DFT results

Formula & Space group & Case & Theory & Remark & Result \\
\hline
Fe2Co3Ga & P-3m1 & elements: metals & DFT (r2SCAN) & - & formation energy E_f of the most favorable swap defect between two different elements 0.21 eV \\
Sr2Zn3As2O2(105) surface & I4/mmm & - & r2SCAN+rVV10 & - & semilocal EA 2.93 eV; IE (semilocal DFT) 3.96 eV \\
Ta5Ru6Rh(112) surface & Immm & - & DFT (PBEsol) & - & work function 4.44 eV \\
Mo3Al8 & C2/m & - & DFT (r2SCAN) & - & formation enthalpy -0.37 eV/atom \\
Cs2AgTaTe4 & Fddd & - & an optimally tuned hybrid (PBE-based, with a spin-orbit correction) & - & calculated smallest vertical gap minus fundamental gap at the optimally tuned hybrid level 0.18 eV \\
Ca3MoO6 & R3 & - & r2SCAN+rVV10 & - & volume per atom 13.1 A^3/atom \\
Mg2Si5N8(110) surface & Cc & - & DFT (r2SCAN) & - & E_surf 2.11 J m⁻² \\
ZnAlON & Pmc2_1 & - & hybrid DFT (HSE06) & - & band strength A of the most intense infrared absorption with the HSE06 hybrid functional 706 km/mol per formula unit; ΣI_IR/V (all modes, HSE06) 68.01 km/mol per Å³; HSE06 IR intensity ratio I_max/ΣI 23 %; ω_max(Γ) in HSE06 without LO-TO splitting 775 cm^-1 \\
Pb2B2O5 & P1 & - & DFT (r2SCAN) & - & bulk elastic modulus 51 GPa \\
Cu2SnSe2S & Cmc2_1 & - & DFT (PBEsol) & - & G-modulus 25 GPa; Young's modulus E 67 GPa \\
Nb2C & P-3m1 & N_i defect & DFT (r2SCAN) & - & binding energy for single-N insertion 2.27 eV; relaxation volume of one N interstitial 1.4 Å3; Δμ_tot of the cell upon incorporation of a single N atom 0.00 μ_B \\
V4GaC2 & P6_3/mmc & - & DFT (r2SCAN) & - & lowest optical phonon frequency at Γ 54 cm^-1; highest Γ-point phonon frequency without LO–TO splitting 692 cm^-1 \\
Ti4VN4 & I4/m & (001) surface & DFT (r2SCAN) & - & E_surf 1.66 J m⁻² \\
Ca3CdTi8F40(111) surface & Cm & - & DFT (r2SCAN) & - & E_surf 0.20 J m⁻² \\
YSnGe(041) surface & Cmcm & - & DFT (r2SCAN) & - & E_surf 0.78 J m⁻² \\
Ti15OsS32 & C2/m & - & r2SCANh & the magnetic order is undecided & net magnetic moment μ 0.04 μB per atom \\